Calculated properties

Q: What does DFT-r2SCAN give for hcp Ir (space group P6₃/mmc) (+3.6% biaxial strain in the (11-20) plane)?
A: The lattice strain Δd/d0 of the (11-20) planes is -2.197 %.

Task: estimate the DFT-r2SCAN result for Mg₅O₆Zn (space group P-6m2) (+2% biaxial strain in the (11-20) plane).
Answer: lattice strain Δd/d0 of the (11-20) planes -2.127 %

Task: estimate the DFT-r2SCAN result for Hg₃Se₄Zn (space group R3m) (-1% biaxial strain in the (11-20) plane).
Answer: lattice strain Δd/d0 of the (11-20) planes 1.069 %

Q: What does DFT-r2SCAN give for BaMgPd₂Zn₂ (space group P-3m1) (+0.5% biaxial strain in the (11-20) plane)?
A: The lattice strain Δd/d0 of the (11-20) planes is -0.506 %.

Q: What does DFT-r2SCAN give for wurtzite MgSe (space group P63mc) (+1.5% biaxial strain in the (11-20) plane)?
A: The lattice strain Δd/d0 of the (11-20) planes is -1.417 %.

Task: estimate the DFT-r2SCAN result for AuZn₄Zr (space group P6/mmm) (+1.6% biaxial strain in the (11-20) plane).
Answer: lattice strain Δd/d0 of the (11-20) planes -1.176 %

Q: What does DFT-r2SCAN give for 2H-SiC (space group P63mc) (-0.75% biaxial strain in the (11-20) plane)?
A: The lattice strain Δd/d0 of the (11-20) planes is 0.227 %.

Q: What does DFT-HSE06 give for LiPSr (space group P-6m2) (+2.4% biaxial strain in the (11-20) plane)?
A: The lattice strain Δd/d0 of the (11-20) planes is -0.823 %.

Task: estimate the DFT-r2SCAN result for NSc₂ (space group P6₃mc) (+1.2% biaxial strain in the (11-20) plane).
Answer: lattice strain Δd/d0 of the (11-20) planes -0.530 %

Task: estimate the DFT-r2SCAN result for C₄PtSi₄Sn (space group P3m1) (+1% biaxial strain in the (11-20) plane).
Answer: lattice strain Δd/d0 of the (11-20) planes -0.558 %

Q: What does DFT-r2SCAN give for B2NP (space group P3m1) (-1.5% biaxial strain in the (11-20) plane)?
A: The lattice strain Δd/d0 of the (11-20) planes is 0.504 %.

Q: What does DFT-r2SCAN give for CGaNb₂ MAX phase (space group P6₃/mmc) (+1.2% biaxial strain in the (11-20) plane)?
A: The lattice strain Δd/d0 of the (11-20) planes is -0.867 %.